Simulation summary

CdHg<sub>3</sub>SSe<sub>3</sub> in R3m was studied in r2SCAN+D4 (remark: doubtful: it includes the strain energy of another functional's geometry), where its excess enthalpy over a mechanical mixture of P-43m CdHg<sub>3</sub>Se<sub>4</sub> and P-43m CdHg<sub>3</sub>S<sub>4</sub> equals 3.692 meV per atom.

Within mBEEF, a sheet of Ti2SbTe2 in R-3m (1 layer) (remark: doubtful: it includes the strain energy of another functional's geometry) is found to have a formation energy from the elements of -0.6 eV atom⁻¹.

Pt<sub>Ni</sub><sup>0</sup> (site 3 of 3) in MoNi<sub>5</sub>Pt<sub>6</sub> in Cmmm (36-atom cell, from the pure elements) was studied in GAM (remark: doubtful: it includes the strain energy of another functional's geometry), where its formation energy equals 0.4 eV.

A 2D slab of AtCaF in P4/nmm (1 layer) was studied in r2SCAN+D3(BJ), where its formation energy from the elements equals -3.0 eV atom⁻¹.

H<sub>i</sub><sup>0</sup> in BeCd<sub>3</sub>S<sub>2</sub>Te<sub>2</sub> in R3m (32-atom cell, from the pure elements) was studied in optPBE-vdW (remark: doubtful: it includes the strain energy of another functional's geometry), where its formation energy equals 1.8 eV.

Within PBEsol+DMFT, the (100) surface of Ru2Ir3Co2 in C2/m (13.0 Å film) is found to have a largest local d moment surviving at long times in the paramagnet of 1.144 μB, a highest instantaneous on-site magnetic moment of the d electrons of 1.770 μB and a quasiparticle mass renormalization of 1.764.

Within HSE06, N<sub>Ge</sub> in hexagonal-diamond germanium in P6<sub>3</sub>/mmc (1 in 48) (remark: doubtful) is found to have a substitutional energy of 2.8 eV.

Cr<sub>Si</sub> in ilmenite-type zinc metasilicate (1 in 8) was studied in HSE06 (remark: doubtful: it includes the strain energy of another functional's geometry), where its substitutional energy equals 3.1 eV.

Within PET-OMat-S (machine-learned potential), an Ag-for-Pd substitution (11-fold site) in BaPd₄B in Pnma, no. 62 (site fraction 1/16) is found to have a substitutional energy of 0.5 eV.

Within rVV10, Ti<sub>Sc</sub> in BiScSe<sub>3</sub> in R3m (25% Ti) is found to have a M<sub>tot</sub> per cell of 1 μB and a largest local magnetic moment (spin contribution) of 0.769 μB.

Au<sub>3</sub>Bi<sub>2</sub>SbSn<sub>3</sub> in P1 was studied in r2SCAN, where its volume per atom equals 27 A^3/atom.

Within optB86b-vdW, AuBiMgTe<sub>3</sub>(110) surface in P2<sub>1</sub>/m (7.8 Å film) is found to have an IP of 5.0 eV.